DFT results

When neutral antisite indium on the silver sublattice (site 3 of 3) in Au5Ag3In6Sn2 [Pmm2] (cell size N_atoms = 32) is calculated with HSE12s, the density of states within about 0.4 eV of the Fermi level is 0.271 states/eV per atom.

When Zn2Mo3O8 [P6_3mc] is calculated with r²SCAN (remark: doubtful: this method may have relaxed the cell to another structure than the given one), the density of states within about 0.4 eV of the Fermi level is 0.054 states/eV per atom.

We ran vdW-DF on TaNi3Al2 [P4/mmm] (remark: doubtful: the average over energy may be far from the value at the Fermi level itself, and can even change the other way) and found that its density of states within about 0.4 eV of the Fermi level is 0.648 states/eV per atom.

When a neutral antimony monovacancy in inverse Heusler Mn2CoSb (cell size N_atoms = 32) is calculated with optPBE-vdW, the density of states within about 0.4 eV of the Fermi level is 1.016 states/eV per atom, the spin polarisation near the Fermi level is 7.54 % and the largest spin moment on one atom is 3.501 μB.

We ran GGA-PBEsol on a neutral Th vacancy in ThIrSi3 [I4mm] (25-atom cell) and found that its density of states within about 0.4 eV of the Fermi level is 0.354 states/eV per atom.

When B substituting for N (site 2 of 2) in Ti4AuN3 [P63/mmc] (16.7% B) is calculated with r²SCAN, the density of states within about 0.4 eV of the Fermi level is 0.481 states/eV per atom.

When V4GeSiN2 [P-6m2] is calculated with HISS (remark: doubtful: the k-mesh, or the interpolation on it, may be too coarse), the density of states within about 0.4 eV of the Fermi level is 0.575 states/eV per atom.

We ran HSE06 on Ti2Sb2TeSe [Imm2] and found that its density of states within about 0.4 eV of the Fermi level is 0.179 states/eV per atom.

When Sc2N [R-3m] is calculated with BEEF-vdW, the density of states within about 0.4 eV of the Fermi level is 0.815 states/eV per atom.

We ran vdW-DF3-opt1 on a substitutional lithium impurity at the niobium site in Cr3Si-type Nb3Si (1 out of 24) and found that its density of states within about 0.4 eV of the Fermi level is 0.936 states/eV per atom.

When a substitutional silicon impurity at the tin site in ScZr3Sn2 [P-4m2] (1 out of 8) is calculated with HSE06, the density of states within about 0.4 eV of the Fermi level is 0.634 states/eV per atom.

We ran r2SCAN+rVV10 on neutral antisite lanthanum on the barium sublattice in Ba2LaCo2TaO8 [P4/mmm] (cell size N_atoms = 28) and found that its density of states within about 0.4 eV of the Fermi level is 0.194 states/eV per atom, its spin polarisation near the Fermi level is -61.04 %, its net spin moment of the cell is 10.11 μB and its largest spin moment on one atom is 2.362 μB.

We ran OFR2 on a neutral palladium monovacancy in Ti6PdAu [Pm-3] (cell size N_atoms = 32) and found that its density of states within about 0.4 eV of the Fermi level is 1.209 states/eV per atom.

We ran OFR2 on B2 PdAl [Pm-3m] and found that its density of states within about 0.4 eV of the Fermi level is 0.322 states/eV per atom.

When titanium monoxide [Fm-3m] is calculated with GGA-PBEsol, the density of states within about 0.4 eV of the Fermi level is 0.646 states/eV per atom.

We ran r²SCAN on a neutral rubidium monovacancy (6-fold site) in Rb4NiO4 [C2/m] (cell size N_atoms = 36) and found that its density of states within about 0.4 eV of the Fermi level is 0.409 states/eV per atom, its spin polarisation near the Fermi level is -87.10 %, its net spin moment of the cell is 9.003 μB and its largest spin moment on one atom is 1.063 μB.